Fe$_4$Rh$_3$Pt$_2$ (C2/m)
functional: r2SCAN + SOC
local orbital moment on Pt with [1 0 0.07] as the spin quantisation axis: 0.122 Bohr magnetons
μ$_{orb}$ of Pt (spins ∥ b): 0.107 Bohr magnetons

BaTiCuAs2 (I-4m2)
functional: r2SCAN + SOC
m$_L$(Ba) with spins along the c direction: -0.002 Bohr magnetons
m$_L$(Ba) with spins along the a direction: -0.003 Bohr magnetons
m$_L$(Ti) with spins along the a direction: -0.031 Bohr magnetons

CrPd$_5$Bi (P4/mmm)
functional: r2SCAN + SOC
m$_L$(Cr) with spins along the c direction: 0.025 Bohr magnetons
m$_L$(Cr) with spins along the a direction: 0.043 Bohr magnetons

Ti$_2$FeNi (P4/mmm)
functional: r2SCAN + SOC
m$_L$(Fe) with spins along the c direction: 0.026 Bohr magnetons
m$_L$(Fe) with spins along the a direction: 0.027 Bohr magnetons

inverse spinel Ni$_2$FeS$_4$ (Imma)
functional: r2SCAN + SOC
m$_L$(Fe) with spins along the c direction: 0.034 Bohr magnetons
m$_L$(Fe) with spins along the a direction: 0.041 Bohr magnetons

ScHfFeCo (P4mm)
functional: r2SCAN + SOC
m$_L$(Sc) with spins along the c direction: 0.002 Bohr magnetons

MnRh$_3$Al$_2$ (P$\bar{3}$m1)
functional: r2SCAN + SOC
m$_L$(Mn) with spins along the c direction: 0.017 Bohr magnetons
m$_L$(Mn) with spins along the a direction: 0.018 Bohr magnetons

Mn$_2$Rh$_3$Pt$_3$ (Pmmm)
functional: r2SCAN + SOC
m$_L$(Mn) with spins along the c direction: 0.032 Bohr magnetons
m$_L$(Mn) with spins along the a direction: 0.032 Bohr magnetons

Zr$_4$FeRh (P4/mcc)
functional: r2SCAN + SOC
m$_L$(Fe) with spins along the a direction: 0.029 Bohr magnetons

MnFe$_2$Ir (I4/mmm)
functional: r2SCAN + SOC
m$_L$(Fe) with spins along the c direction: 0.075 Bohr magnetons
m$_L$(Fe) with spins along the a direction: 0.084 Bohr magnetons
m$_L$(Ir) with spins along the a direction: 0.066 Bohr magnetons

Sc$_2$FeZn (P4/mmm)
functional: r2SCAN + SOC
m$_L$(Sc) with spins along the c direction: -0.001 Bohr magnetons
m$_L$(Fe) with spins along the c direction: 0.054 Bohr magnetons
m$_L$(Sc) with spins along the a direction: -0.003 Bohr magnetons

Sr2MnNi3As4 (P-4m2)
functional: r2SCAN + SOC
m$_L$(Mn) with spins along the c direction: 0.015 Bohr magnetons
m$_L$(Mn) with spins along the a direction: 0.016 Bohr magnetons

VPd7 (I4/mmm)
functional: r2SCAN + SOC
orbital magnetic moment of vanadium with spins along [1 $\bar{1}$ 0]: 0.012 Bohr magnetons

Gd2Hf2O7 (C2/m)
functional: r2SCAN + SOC
orbital magnetic moment of gadolinium with spins along [104]: 0.015 Bohr magnetons
μ$_{orb}$ of Gd (spins ∥ b): 0.015 Bohr magnetons

Y2CoAu (P4/mmm)
functional: r2SCAN + SOC
m$_L$(Y) with spins along the c direction: -0.008 Bohr magnetons
orbital magnetic moment of yttrium with spins along [110]: -0.002 Bohr magnetons
orbital magnetic moment of cobalt with spins along [110]: 0.081 Bohr magnetons

BaNi$_2$Ir (R$\bar{3}$m)
functional: r2SCAN + SOC
m$_L$(Ni) with spins along the c direction: 0.011 Bohr magnetons
m$_L$(Ir) with spins along the c direction: 0.035 Bohr magnetons
m$_L$(Ir) with spins along the a direction: 0.165 Bohr magnetons

CrPt6Sn (P4/mmm)
functional: r2SCAN + SOC
m$_L$(Cr) with spins along the c direction: 0.136 Bohr magnetons
m$_L$(Cr) with spins along the a direction: 0.128 Bohr magnetons

CoRh$_2$Pt$_6$ (Fmmm)
functional: r2SCAN + SOC
m$_L$(Co) with spins along the c direction: 0.072 Bohr magnetons
m$_L$(Rh) with spins along the c direction: 0.057 Bohr magnetons
μ$_{orb}$ of Co (spins ∥ b): 0.041 Bohr magnetons
μ$_{orb}$ of Rh (spins ∥ b): 0.033 Bohr magnetons

WCrMn$_2$Fe$_2$Al$_2$ (P$\bar{4}$m2)
functional: r2SCAN + SOC
m$_L$(Mn) with spins along the c direction: 0.031 Bohr magnetons
m$_L$(Cr) with spins along the a direction: -0.022 Bohr magnetons
m$_L$(Mn) with spins along the a direction: 0.023 Bohr magnetons

SrMnCoP$_2$ (I$\bar{4}$m2)
functional: r2SCAN + SOC
m$_L$(Sr) with spins along the c direction: -0.003 Bohr magnetons
m$_L$(Mn) with spins along the c direction: 0.007 Bohr magnetons
m$_L$(Sr) with spins along the a direction: -0.002 Bohr magnetons
m$_L$(Mn) with spins along the a direction: 0.016 Bohr magnetons

FeCoPt$_2$ (I4/mmm)
functional: r2SCAN + SOC
m$_L$(Fe) with spins along the c direction: 0.069 Bohr magnetons
m$_L$(Pt) with spins along the c direction: 0.073 Bohr magnetons
m$_L$(Fe) with spins along the a direction: 0.085 Bohr magnetons
m$_L$(Co) with spins along the a direction: 0.072 Bohr magnetons
m$_L$(Pt) with spins along the a direction: 0.078 Bohr magnetons

MgFe6Sn6 (P6/mmm)
functional: r2SCAN + SOC
m$_L$(Fe) with spins along the c direction: 0.077 Bohr magnetons
m$_L$(Fe) with spins along the a direction: 0.075 Bohr magnetons

La$_3$Y$_2$Co$_2$ (C2/m)
functional: r2SCAN + SOC
local orbital moment on Y with [0.29 0 1] as the spin quantisation axis: -0.009 Bohr magnetons
local orbital moment on Co with [0.29 0 1] as the spin quantisation axis: 0.062 Bohr magnetons
μ$_{orb}$ of Y (spins ∥ b): -0.008 Bohr magnetons

Mn$_3$GeC (I4/mcm)
functional: r2SCAN + SOC
m$_L$(Ge) with spins along the c direction: 0.003 Bohr magnetons
m$_L$(Ge) with spins along the a direction: -0.001 Bohr magnetons

ScCrI$_6$ (P$\bar{3}$1m)
functional: r2SCAN + SOC
m$_L$(I) with spins along the c direction: 0.010 Bohr magnetons
orbital magnetic moment of chromium with spins along [210]: 0.058 Bohr magnetons
orbital magnetic moment of iodine with spins along [210]: 0.012 Bohr magnetons

CsMnRhCl6 (P312)
functional: r2SCAN + SOC
m$_L$(Mn) with spins along the c direction: 0.005 Bohr magnetons
orbital magnetic moment of manganese with spins along [1 $\bar{1}$ 0]: 0.004 Bohr magnetons

FeRh$_{12}$Pt$_3$ (P4/mmm)
functional: r2SCAN + SOC
m$_L$(Fe) with spins along the c direction: 0.039 Bohr magnetons
orbital magnetic moment of iron with spins along [110]: 0.047 Bohr magnetons

NaMn(SO$_4$)$_2$ (C2/m)
functional: r2SCAN + SOC
local orbital moment on Mn with [−0.24 0.20 1] as the spin quantisation axis: -0.020 Bohr magnetons
local orbital moment on Mn with [0.01 1 −0.11] as the spin quantisation axis: -0.019 Bohr magnetons

MoPt9Al2 (P4/mmm)
functional: r2SCAN + SOC
m$_L$(Mo) with spins along the c direction: 0.032 Bohr magnetons
m$_L$(Mo) with spins along the a direction: 0.019 Bohr magnetons

CrRh$_4$ZnGa$_2$ (P4/mmm)
functional: r2SCAN + SOC
m$_L$(Cr) with spins along the c direction: 0.008 Bohr magnetons
m$_L$(Rh) with spins along the c direction: -0.007 Bohr magnetons
μ$_{orb}$ of Cr (spins ∥ b): 0.002 Bohr magnetons
μ$_{orb}$ of Rh (spins ∥ b): -0.008 Bohr magnetons

CuMnS$_2$ (P$\bar{4}$m2)
functional: r2SCAN + SOC
m$_L$(Mn) with spins along the c direction: 0.001 Bohr magnetons
m$_L$(S) with spins along the c direction: -0.003 Bohr magnetons
m$_L$(Mn) with spins along the a direction: 0.002 Bohr magnetons
m$_L$(S) with spins along the a direction: -0.002 Bohr magnetons

Fe$_2$Ni$_7$Zn$_2$ (P$\bar{1}$)
functional: r2SCAN + SOC
local orbital moment on Fe with [1 0.09 −0.94] as the spin quantisation axis: 0.053 Bohr magnetons
local orbital moment on Fe with [1 0.78 0.77] as the spin quantisation axis: 0.052 Bohr magnetons